Relaxed structures from a DFT study of O on F's site in CaF2 (Fm-3m)

They can include metastable forms and reference structures, such as a clean host or a free molecule. Learned potentials proposed many of the starting structures, and made any amorphous part.

A periodic cell (Ca40F79O, charge -1), relaxed in HSE06:
120
Lattice="-5.4386 8.1578 8.1578 -8.1578 8.1578 -5.4386 -8.1578 -5.4386 8.1578" pbc="T T T"
F -6.807 6.806 -4.082
Ca -8.159 5.443 -2.715
F -6.807 4.076 -1.352
F -4.082 4.057 -1.353
F -9.494 6.805 -1.353
F -6.792 6.797 -1.362
F -9.507 9.521 -1.359
Ca -8.16 2.701 0.019
Ca -2.723 2.717 0.005
Ca -10.867 5.445 0.001
Ca -5.421 5.431 -0.015
Ca -8.144 8.176 0.017
Ca -10.857 10.88 0.024
F -12.235 4.095 1.348
F -4.077 1.348 1.376
F -6.798 1.359 1.36
F -1.355 1.358 1.364
F -9.513 4.083 1.358
F -6.796 4.077 1.362
F -4.084 4.067 1.371
F -12.221 6.808 1.36
F -9.507 6.799 1.362
F -6.79 6.792 1.354
F -12.231 9.527 1.369
F -9.512 9.517 1.359
F -12.242 12.237 1.364
Ca -2.709 0.001 2.725
Ca -10.881 2.725 2.717
Ca -5.452 2.696 2.727
Ca -13.61 5.446 2.696
Ca -8.152 5.438 2.718
Ca -10.856 8.182 2.722
Ca -13.602 10.881 2.723
F -6.684 -1.363 4.075
F -4.026 -1.361 4.077
F -12.24 1.367 4.057
F -6.793 1.353 4.1
F -4.064 1.36 4.089
F -9.519 1.472 4.076
F -14.954 4.082 4.077
F -12.242 4.091 4.067
F -9.519 4.128 4.076
F -6.797 4.062 4.08
F -4.079 4.071 4.088
F -14.955 6.799 4.062
F -12.237 6.808 4.071
F -9.517 6.816 4.077
F -6.798 6.75 4.08
F -14.958 9.522 4.086
F -12.242 9.522 4.079
F -9.521 9.526 4.104
F -14.976 12.241 4.083
F -12.287 12.242 4.084
F -14.956 14.958 4.078
Ca -10.794 -0.085 5.354
Ca -5.432 0 5.438
Ca -13.579 2.704 5.431
Ca -8.161 2.717 5.436
Ca -16.309 5.438 5.438
Ca -10.88 5.447 5.43
Ca -5.441 5.432 5.438
Ca -13.599 8.158 5.432
Ca -8.161 8.161 5.442
Ca -16.322 10.877 5.44
Ca -10.882 10.879 5.444
F -14.956 6.799 6.75
F -6.798 -4.078 6.797
F -6.793 -1.338 6.791
F -12.238 1.359 6.797
F -9.498 1.359 6.797
F -6.787 1.372 6.81
F -14.948 4.073 6.792
F -12.23 4.08 6.78
F -9.519 4.081 6.794
F -6.8 4.086 6.803
F -17.675 6.797 6.815
F -12.239 6.801 6.79
F -9.527 6.792 6.803
F -6.804 6.795 6.8
F -17.685 9.523 6.792
F -14.962 9.52 6.795
F -12.251 9.512 6.799
F -9.538 9.504 6.819
F -17.67 12.238 6.796
F -14.956 12.236 6.8
F -9.519 -1.363 6.91
Ca -8.159 -5.419 8.14
Ca -10.877 2.698 8.136
Ca -8.161 -0.003 8.155
Ca -13.595 5.436 8.153
Ca -8.164 5.44 8.157
Ca -16.319 8.161 8.161
Ca -10.897 8.155 8.178
Ca -19.055 10.897 8.154
F -14.956 6.798 9.405
F -12.23 1.342 9.518
F -9.519 1.356 9.52
F -14.933 4.077 9.516
F -12.224 4.057 9.496
F -9.517 4.071 9.509
F -17.679 6.823 9.526
F -12.234 6.773 9.512
F -9.512 6.796 9.519
F -20.409 9.518 9.512
F -17.696 9.539 9.503
F -14.979 9.521 9.515
F -9.518 -1.362 9.566
Ca -10.88 -0.009 10.885
Ca -13.595 2.715 10.874
Ca -10.876 5.434 10.873
Ca -19.04 8.163 10.879
Ca -16.232 5.525 10.963
Ca -13.681 8.072 10.961
F -12.239 1.352 12.24
F -14.956 3.967 12.237
F -12.234 4.074 12.211
F -17.79 6.804 12.243
O -14.956 6.799 12.237
Ca -13.68 5.523 13.51
F -14.979 4.077 14.96

A periodic cell (Ca40F79O, charge +1), relaxed in HSE06:
120
Lattice="-5.4386 8.1578 8.1578 -8.1578 8.1578 -5.4386 -8.1578 -5.4386 8.1578" pbc="T T T"
Ca -8.15 8.142 -5.423
F -6.801 6.798 -4.074
Ca -8.176 5.451 -2.707
F -6.801 4.084 -1.36
F -4.077 4.079 -1.36
F -9.723 6.805 -1.353
F -6.872 6.803 -1.355
F -9.521 9.522 -1.369
Ca -8.15 2.736 -0.016
Ca -2.739 2.722 0.01
Ca -5.454 5.433 -0.001
Ca -8.188 8.161 0.003
Ca -10.833 10.928 0.011
Ca -10.89 5.394 0.053
F -12.26 4.097 1.347
F -4.102 1.347 1.377
F -6.8 1.363 1.364
F -1.37 1.368 1.356
F -9.527 4.075 1.368
F -6.803 4.075 1.367
F -4.092 4.06 1.365
F -9.521 6.789 1.364
F -6.808 6.802 1.356
F -12.23 6.855 1.421
F -9.485 9.527 1.369
F -12.22 12.275 1.369
F -12.155 9.617 1.459
Ca -2.732 0.053 2.675
Ca -10.897 2.73 2.722
Ca -5.437 2.721 2.732
Ca -8.155 5.429 2.722
Ca -13.595 5.451 2.721
Ca -10.833 8.169 2.77
Ca -13.565 10.94 2.782
F -9.532 1.358 4.048
F -14.952 6.802 4.022
F -5.723 -1.359 4.079
O -4.255 -1.352 4.086
F -6.812 1.213 4.125
F -12.235 1.36 4.079
F -4.072 1.421 4.135
F -6.794 4.022 4.083
F -14.961 4.086 4.075
F -12.25 4.085 4.06
F -9.519 4.072 4.073
F -4.072 4.115 4.081
F -12.23 6.8 4.115
F -9.507 6.79 4.086
F -6.792 6.773 4.075
F -14.935 9.511 4.09
F -12.22 9.527 4.117
F -9.493 9.527 4.095
F -14.928 12.254 4.096
F -12.182 12.261 4.103
F -14.958 14.97 4.087
Ca -10.857 -0.008 5.431
Ca -13.612 2.719 5.432
Ca -8.161 2.718 5.433
Ca -16.313 5.442 5.429
Ca -10.879 5.426 5.44
Ca -5.422 5.448 5.437
Ca -8.165 8.135 5.448
Ca -13.58 8.157 5.447
Ca -16.28 10.836 5.431
Ca -10.855 10.879 5.455
Ca -5.346 0.222 5.66
F -6.812 -1.313 6.651
F -17.666 12.196 6.746
F -6.8 -4.074 6.801
F -9.532 -1.39 6.796
F -12.257 1.335 6.773
F -9.503 1.326 6.765
F -14.966 4.075 6.802
F -12.241 4.064 6.772
F -9.515 4.057 6.768
F -6.777 4.09 6.791
F -17.665 6.805 6.79
F -14.95 6.794 6.773
F -9.518 6.783 6.792
F -6.783 6.798 6.795
F -17.676 9.512 6.782
F -14.941 9.514 6.798
F -12.225 9.513 6.817
F -9.517 9.502 6.818
F -14.958 12.245 6.812
F -6.785 1.433 6.872
F -12.234 6.787 6.862
Ca -10.877 2.653 8.091
Ca -13.612 5.424 8.145
Ca -8.122 5.431 8.116
Ca -16.323 8.168 8.135
Ca -19.034 10.885 8.144
Ca -8.161 -0.005 8.156
Ca -10.876 8.144 8.166
F -12.226 4.002 9.44
F -9.445 3.978 9.417
F -9.519 -1.365 9.51
F -12.241 1.334 9.503
F -9.515 1.33 9.496
F -14.941 4.084 9.522
F -9.508 6.747 9.476
F -17.651 6.815 9.527
F -14.96 6.819 9.496
F -20.382 9.537 9.513
F -17.675 9.538 9.502
F -14.971 9.544 9.489
F -12.25 6.749 9.661
Ca -10.789 5.217 10.656
Ca -13.649 8.242 10.785
Ca -10.879 0.002 10.864
Ca -13.612 2.707 10.863
Ca -16.276 5.433 10.872
Ca -19.013 8.174 10.878
F -12.234 1.424 12.225
F -12.25 4.223 12.187
F -17.561 6.795 12.233
F -14.664 6.788 12.226
F -14.96 4.058 12.257
Ca -13.649 5.346 13.681
F -14.971 4.051 14.982

A periodic cell (Ca40F79O, charge +2, net moment 1 μB), relaxed in HSE06:
120
Lattice="-5.4386 8.1578 8.1578 -8.1578 8.1578 -5.4386 -8.1578 -5.4386 8.1578" pbc="T T T"
F -6.792 6.802 -4.076
Ca -8.165 5.444 -2.723
F -6.843 4.076 -1.369
F -4.116 4.076 -1.35
F -9.563 6.806 -1.369
F -6.821 6.806 -1.37
F -9.505 9.54 -1.362
Ca -5.478 5.418 -0.025
Ca -10.9 5.454 -0.003
Ca -8.188 8.159 -0.028
Ca -10.823 10.941 0.007
Ca -2.812 2.731 0.088
F -9.562 4.083 1.345
F -9.558 6.797 1.348
F -6.86 6.766 1.319
F -6.841 1.37 1.353
F -4.118 1.36 1.4
F -1.357 1.384 1.372
F -12.266 4.087 1.363
F -6.826 4.066 1.357
F -4.118 4.088 1.389
F -12.272 6.824 1.369
F -9.483 9.525 1.365
F -12.147 9.577 1.407
F -12.213 12.257 1.358
Ca -2.677 0.047 2.706
Ca -10.886 2.734 2.744
Ca -5.46 2.727 2.719
Ca -13.57 5.424 2.727
Ca -8.197 5.396 2.706
Ca -13.56 10.902 2.748
Ca -13.592 16.284 2.735
Ca -10.835 8.162 2.751
F -14.961 6.803 3.941
F -4.135 -1.317 4.017
F -14.953 4.086 4.009
F -6.814 6.731 4.042
F -6.792 1.136 4.088
F -12.242 1.369 4.091
F -9.528 1.357 4.073
F -4.043 1.454 4.1
F -6.802 3.989 4.08
F -12.25 4.084 4.103
F -9.523 4.06 4.081
F -4.072 4.194 4.078
F -12.241 6.783 4.105
F -9.527 6.776 4.075
F -14.948 9.516 4.086
F -12.202 9.505 4.089
F -9.422 9.509 4.088
F -14.923 12.239 4.074
F -12.212 12.239 4.09
F -14.931 14.961 4.065
O -6.829 -1.422 4.426
Ca -10.927 0.025 5.446
Ca -13.614 2.72 5.447
Ca -8.154 2.695 5.445
Ca -5.425 5.444 5.432
Ca -16.309 5.454 5.418
Ca -8.188 8.092 5.439
Ca -13.579 8.157 5.435
Ca -16.29 10.85 5.434
Ca -10.877 10.873 5.444
Ca -5.251 0.17 5.517
Ca -10.879 5.422 5.461
Ca -8.531 -2.765 5.682
F -6.864 -1.341 6.544
F -6.887 -4.079 6.624
F -17.85 12.22 6.749
F -12.25 1.364 6.798
F -9.512 1.352 6.794
F -6.747 1.356 6.82
F -14.949 4.093 6.784
F -9.506 4.058 6.773
F -6.761 4.064 6.771
F -17.66 6.819 6.792
F -14.934 6.791 6.758
F -9.515 6.78 6.774
F -6.761 6.794 6.759
F -17.67 9.513 6.818
F -14.956 9.513 6.786
F -12.254 9.516 6.797
F -9.555 9.514 6.808
F -15.046 12.251 6.791
F -9.617 -1.326 6.904
F -12.235 4.077 6.888
F -12.231 6.79 6.898
F -6.944 9.453 6.904
Ca -10.878 2.688 8.143
Ca -8.071 5.428 8.073
Ca -16.303 8.148 8.13
Ca -10.884 8.197 8.148
Ca -13.622 10.897 8.133
Ca -8.186 0.061 8.188
Ca -13.602 5.429 8.176
Ca -18.949 10.789 8.256
F -9.404 4.042 9.408
F -9.406 6.848 9.399
F -9.532 -1.33 9.545
F -12.268 1.34 9.493
F -9.531 1.377 9.528
F -14.939 4.069 9.51
F -17.631 6.807 9.528
F -14.927 6.802 9.5
F -20.367 9.508 9.528
F -17.648 9.499 9.549
F -14.992 9.545 9.492
F -12.171 4.066 9.743
F -12.182 6.808 9.766
Ca -10.562 5.447 10.599
Ca -13.698 2.606 10.768
Ca -13.709 8.25 10.795
Ca -10.88 0.031 10.874
Ca -16.305 5.438 10.863
Ca -19.023 8.142 10.905
F -12.24 1.649 12.234
F -17.647 6.784 12.243
F -14.764 4.02 12.269
F -14.937 6.776 12.266
F -12.015 5.394 12.451

A periodic cell (Ca40F79O, charge +1), relaxed in HSE06:
120
Lattice="-5.4386 8.1578 8.1578 -8.1578 8.1578 -5.4386 -8.1578 -5.4386 8.1578" pbc="T T T"
F -6.789 6.806 -4.08
Ca -8.16 5.444 -2.725
F -6.838 4.078 -1.36
F -9.517 6.804 -1.37
F -6.802 6.803 -1.366
F -9.514 9.536 -1.35
F -4.12 4.083 -1.346
Ca -10.886 5.444 -0.006
Ca -5.466 5.424 -0.01
Ca -8.178 8.158 -0.02
Ca -10.865 10.898 0.014
Ca -2.78 2.74 0.067
F -9.536 6.788 1.349
F -6.84 6.778 1.334
F -6.817 1.357 1.366
F -4.099 1.372 1.382
F -1.352 1.388 1.376
F -12.239 4.077 1.377
F -9.538 4.067 1.352
F -6.813 4.066 1.364
F -4.105 4.088 1.393
F -12.246 6.782 1.354
F -12.214 9.511 1.376
F -9.505 9.518 1.368
F -12.226 12.236 1.361
Ca -2.679 0.045 2.716
Ca -16.307 2.716 2.723
Ca -10.866 2.717 2.746
Ca -5.454 2.703 2.73
Ca -13.6 5.448 2.728
Ca -8.181 5.403 2.712
Ca -10.857 8.154 2.729
Ca -13.579 10.883 2.727
F -4.038 -1.328 4.033
F -14.957 4.089 4.029
F -6.798 6.745 4.047
O -6.798 -1.551 4.084
F -6.795 1.142 4.086
F -9.511 1.348 4.079
F -12.239 1.368 4.093
F -4.079 1.407 4.104
F -6.797 3.996 4.084
F -12.241 4.083 4.099
F -9.513 4.065 4.08
F -4.078 4.185 4.086
F -14.957 6.809 4.101
F -12.235 6.796 4.065
F -9.509 6.791 4.069
F -14.951 9.533 4.091
F -12.213 9.514 4.082
F -9.458 9.512 4.084
F -14.938 12.244 4.072
F -12.232 12.239 4.084
F -14.926 14.97 4.063
Ca -13.604 2.727 5.443
Ca -8.154 2.688 5.446
Ca -10.871 5.436 5.438
Ca -16.311 5.459 5.447
Ca -5.43 5.45 5.438
Ca -8.154 8.144 5.435
Ca -13.587 8.159 5.441
Ca -16.308 10.878 5.442
Ca -10.882 10.881 5.441
Ca -10.92 0.032 5.456
Ca -5.382 -0.002 5.499
Ca -8.374 -2.632 5.664
F -6.84 -4.089 6.66
F -12.247 1.374 6.811
F -9.515 1.371 6.813
F -6.779 1.364 6.808
F -14.951 4.086 6.786
F -9.503 4.075 6.78
F -6.771 4.085 6.777
F -17.677 6.81 6.813
F -14.941 6.797 6.82
F -12.227 6.799 6.783
F -9.501 6.799 6.767
F -6.764 6.819 6.767
F -17.669 9.514 6.831
F -14.962 9.518 6.798
F -12.246 9.526 6.797
F -9.527 9.529 6.795
F -17.82 12.235 6.763
F -15.02 12.244 6.796
F -9.615 -1.29 6.904
F -6.849 -1.346 6.853
F -12.229 4.083 6.854
Ca -8.095 5.445 8.096
Ca -10.876 8.191 8.116
Ca -8.161 0.041 8.208
Ca -10.874 2.716 8.159
Ca -13.583 5.437 8.158
Ca -16.304 8.141 8.159
Ca -13.612 10.876 8.155
Ca -18.946 10.826 8.253
F -9.418 6.871 9.421
F -12.266 1.345 9.513
F -9.532 1.393 9.545
F -14.953 4.069 9.509
F -9.445 4.096 9.45
F -17.654 6.794 9.536
F -14.94 6.77 9.534
F -12.186 6.803 9.472
F -20.366 9.501 9.522
F -14.963 9.504 9.517
F -9.53 -1.328 9.56
F -17.648 9.5 9.552
F -12.19 4.062 9.661
Ca -10.658 5.533 10.663
Ca -13.686 2.656 10.787
Ca -13.643 8.139 10.833
Ca -10.879 0.034 10.886
Ca -16.309 5.434 10.889
Ca -19.029 8.141 10.901
F -12.235 1.654 12.239
F -12.251 5.138 12.227
F -14.812 4.048 12.283
F -17.679 6.793 12.25
F -15.001 6.797 12.294
F -15.027 4.088 15.031

A periodic cell (Ca40F79O, net moment 1 μB), relaxed in HSE06:
120
Lattice="-5.4386 8.1578 8.1578 -8.1578 8.1578 -5.4386 -8.1578 -5.4386 8.1578" pbc="T T T"
F -6.79 6.797 -4.078
Ca -8.171 5.442 -2.717
F -6.79 4.081 -1.362
F -4.068 4.083 -1.365
F -9.614 6.795 -1.363
F -6.832 6.797 -1.361
F -9.509 9.514 -1.372
Ca -8.145 2.715 0.002
Ca -2.706 2.728 -0.014
Ca -10.891 5.398 0.038
Ca -5.436 5.439 -0.003
Ca -8.172 8.154 -0.004
Ca -10.86 10.888 -0.002
F -4.078 1.374 1.343
F -1.351 1.373 1.342
F -6.782 1.357 1.361
F -12.236 4.063 1.373
F -9.508 4.062 1.372
F -6.792 4.08 1.358
F -4.071 4.082 1.353
F -12.225 6.798 1.417
F -9.509 6.786 1.356
F -6.792 6.798 1.353
F -12.213 9.533 1.374
F -9.505 9.516 1.357
F -12.223 12.242 1.361
Ca -8.119 -0.005 2.721
Ca -2.733 0.038 2.678
Ca -16.303 2.723 2.714
Ca -10.864 2.706 2.728
Ca -5.429 2.731 2.719
Ca -13.587 5.439 2.73
Ca -8.148 5.438 2.719
Ca -10.86 8.157 2.729
Ca -13.581 10.887 2.728
F -6.675 -1.358 4.079
O -4.066 -1.359 4.078
F -12.226 1.355 4.082
F -9.5 1.353 4.08
F -6.784 1.362 4.089
F -4.067 1.419 4.078
F -14.949 4.078 4.079
F -12.229 4.073 4.081
F -9.507 4.076 4.081
F -6.789 4.082 4.079
F -4.067 4.103 4.078
F -14.947 6.799 4.081
F -12.225 6.798 4.102
F -9.504 6.797 4.07
F -6.786 6.799 4.074
F -14.94 9.516 4.083
F -12.223 9.52 4.084
F -9.501 9.521 4.076
F -14.944 12.24 4.081
F -12.223 12.243 4.084
F -14.944 14.967 4.074
Ca -8.118 -2.717 5.433
Ca -10.858 -0.003 5.435
Ca -13.594 2.717 5.438
Ca -8.145 2.721 5.438
Ca -16.306 5.439 5.437
Ca -10.866 5.436 5.437
Ca -5.425 5.443 5.436
Ca -13.583 8.156 5.442
Ca -8.141 8.162 5.432
Ca -16.3 10.864 5.441
Ca -10.864 10.88 5.438
Ca -5.4 0.039 5.477
F -6.782 -4.077 6.795
F -9.5 -1.358 6.791
F -6.784 -1.348 6.8
F -12.241 1.355 6.793
F -9.509 1.357 6.795
F -6.786 1.375 6.812
F -14.95 4.073 6.797
F -12.228 4.074 6.793
F -9.506 4.077 6.795
F -6.782 4.084 6.796
F -17.661 6.79 6.797
F -14.944 6.794 6.798
F -12.227 6.795 6.805
F -9.504 6.799 6.772
F -6.783 6.804 6.793
F -17.661 9.492 6.798
F -14.941 9.513 6.803
F -12.224 9.519 6.797
F -9.502 9.52 6.791
F -17.662 12.178 6.797
F -14.944 12.233 6.809
Ca -10.867 2.71 8.147
Ca -8.142 5.442 8.144
Ca -10.867 8.155 8.145
Ca -8.145 0.001 8.159
Ca -13.587 5.432 8.155
Ca -16.299 8.152 8.162
Ca -19.025 10.865 8.154
F -9.507 -1.357 9.513
F -12.228 1.355 9.511
F -9.506 1.357 9.514
F -14.949 4.073 9.511
F -12.224 4.064 9.502
F -9.493 4.064 9.502
F -17.659 6.797 9.52
F -14.937 6.794 9.52
F -12.222 6.785 9.517
F -9.504 6.798 9.457
F -20.382 9.518 9.518
F -17.66 9.511 9.519
F -14.937 9.507 9.523
Ca -10.838 5.399 10.837
Ca -10.866 0 10.873
Ca -13.587 2.717 10.87
Ca -16.294 5.437 10.875
Ca -19.022 8.158 10.88
F -12.227 1.367 12.232
F -14.937 4.083 12.231
F -12.222 4.08 12.223
F -17.646 6.797 12.235
F -14.898 6.797 12.235
F -14.937 4.085 14.944

A periodic cell (Ca40F79O, net moment 1 μB), relaxed in HSE06:
120
Lattice="-5.4386 8.1578 8.1578 -8.1578 8.1578 -5.4386 -8.1578 -5.4386 8.1578" pbc="T T T"
F -6.803 6.8 -4.08
F -6.8 4.082 -1.359
F -4.08 4.091 -1.364
F -9.51 6.799 -1.361
F -6.8 6.801 -1.362
F -9.515 9.52 -1.36
Ca -8.156 2.722 0.001
Ca -2.715 2.722 -0.027
Ca -10.872 5.438 -0.002
Ca -5.44 5.441 -0.003
Ca -8.159 8.157 -0.001
Ca -10.877 10.875 -0.003
F -6.782 1.374 1.362
F -4.068 1.364 1.352
F -1.356 1.365 1.356
F -12.233 4.079 1.358
F -9.513 4.078 1.358
F -6.794 4.084 1.359
F -4.071 4.08 1.352
F -12.236 6.794 1.363
F -9.518 6.795 1.361
F -6.798 6.799 1.356
F -12.24 9.516 1.362
F -9.532 9.504 1.361
F -12.239 12.231 1.355
Ca -8.118 0.039 2.746
Ca -2.714 0.004 2.715
Ca -10.874 2.731 2.717
Ca -5.425 2.727 2.716
Ca -13.596 5.437 2.722
Ca -8.158 5.439 2.72
Ca -10.886 8.15 2.723
Ca -13.603 10.874 2.72
F -6.74 -1.363 4.083
F -4.054 -1.36 4.079
F -12.252 1.375 4.066
F -9.517 1.417 4.078
F -6.782 1.37 4.09
F -4.073 1.359 4.076
F -14.959 4.083 4.077
F -12.238 4.084 4.082
F -9.519 4.103 4.081
F -6.795 4.073 4.077
F -4.072 4.079 4.075
F -14.96 6.799 4.093
F -12.243 6.798 4.084
F -9.52 6.803 4.08
F -6.797 6.776 4.079
F -14.962 9.511 4.075
F -12.246 9.515 4.082
F -9.533 9.507 4.09
F -14.966 12.235 4.079
F -12.263 12.236 4.077
F -14.957 14.957 4.077
Ca -10.916 0.04 5.412
Ca -5.427 -0.003 5.442
Ca -13.606 2.732 5.44
Ca -8.16 2.73 5.441
Ca -16.316 5.441 5.438
Ca -10.882 5.443 5.444
Ca -5.437 5.434 5.435
Ca -8.156 8.147 5.442
Ca -13.602 8.157 5.446
Ca -16.315 10.871 5.438
Ca -10.89 10.88 5.441
Ca -13.6 13.597 5.437
F -9.517 -1.359 6.689
F -6.783 -4.094 6.797
F -6.797 -1.371 6.805
F -12.25 1.376 6.794
F -9.529 1.361 6.798
F -6.803 1.356 6.796
F -14.958 4.087 6.8
F -12.243 4.089 6.806
F -9.52 4.082 6.8
F -6.799 4.08 6.8
F -17.671 6.799 6.783
F -14.957 6.798 6.842
F -12.241 6.802 6.805
F -9.519 6.799 6.802
F -6.797 6.795 6.799
F -17.669 9.509 6.801
F -14.957 9.515 6.801
F -12.239 9.519 6.803
F -9.516 9.521 6.794
F -17.669 12.232 6.798
F -14.954 12.234 6.797
Ca -8.161 -0.002 8.135
Ca -10.88 2.723 8.158
Ca -13.599 5.443 8.183
Ca -8.158 5.438 8.159
Ca -16.311 8.154 8.18
Ca -10.874 8.162 8.158
Ca -5.438 8.156 8.157
Ca -19.024 10.866 8.155
F -9.515 -1.36 9.472
F -12.235 1.358 9.512
F -9.517 1.357 9.514
F -14.967 4.078 9.518
F -12.239 4.081 9.521
F -9.519 4.077 9.516
F -17.677 6.787 9.51
F -12.234 6.81 9.521
F -9.515 6.801 9.517
F -20.395 9.512 9.512
F -17.671 9.513 9.519
F -14.944 9.518 9.518
F -14.956 6.799 9.625
Ca -10.871 -0.001 10.868
Ca -13.597 2.708 10.873
Ca -16.354 5.4 10.902
Ca -10.864 5.44 10.875
Ca -19.048 8.155 10.872
F -12.232 1.352 12.231
F -14.956 4.021 12.236
F -12.221 4.063 12.226
F -17.734 6.799 12.232
O -14.956 6.798 12.237
Ca -13.557 5.399 13.571
F -14.945 4.077 14.954
